Computed values

With RPBE on rescaled rev-vdW-DF2 geometries, we obtain for subsurface oxygen occupying an interstitial position in Ir(100) (most stable subsurface site within 2.15 Å of the surface, 1.7 O per nm²) (remark: the same calculation in rev-vdW-DF2 missed its lab check on pure metals; the real surface reconstructs, unlike this one) an absorption energy (O referenced to gas-phase H₂O − H₂, negative = exothermic) of 4.08 eV and an energy relative to adsorbed O of 3.36 eV.